Calculated properties

According to r2SCAN+rVV10//rev-vdW-DF2, solid Sn(C7H11N2)2 (C7H11N2 has SMILES CN(C)Cc1ccc[n-]1) (molecular crystal, space group P21/c, 4 formula units per primitive cell) (remark: the same calculation in rev-vdW-DF2 missed its lab check on differences between like compounds) has an enthalpy change on sublimation at 298 K of 130.5 kJ/mol.

At the r2SCAN-D4//rev-vdW-DF2 level, solid Pt(C8H8F6NO2)2 (C8H8F6NO2 has SMILES COCCN=C(C=C([O-])C(F)(F)F)C(F)(F)F) (molecular crystal, space group P-1, 2 formula units per primitive cell, hypothetical packing copied from the Pd analogue, an ordered model of a disordered crystal) (remark: the same calculation in rev-vdW-DF2 missed its lab check on differences between like compounds) shows an enthalpy change on sublimation at 298 K of 131.8 kJ/mol.

At the PBE0-D4//rev-vdW-DF2 level, solid Pt(C8H5F3NO)2 (C8H5F3NO has SMILES [O-]C(=Cc1ccccn1)C(F)(F)F) (molecular crystal, space group P-1, 2 formula units per primitive cell) (remark: the same calculation in rev-vdW-DF2 missed its lab check on differences between like compounds) shows an enthalpy change on sublimation at 298 K of 136.8 kJ/mol.

At the PBE0-D4//rev-vdW-DF2 level, solid C9H27Ge3P (SMILES [CH3][Ge]([CH3])([CH3])[P]([Ge]([CH3])([CH3])[CH3])[Ge]([CH3])([CH3])[CH3]) (molecular crystal, space group P21/c, 4 formula units per primitive cell, hypothetical packing copied from the Si analogue) (remark: the same calculation in rev-vdW-DF2 missed its lab check on differences between like compounds) shows an enthalpy change on sublimation at 298 K of 81.6 kJ/mol.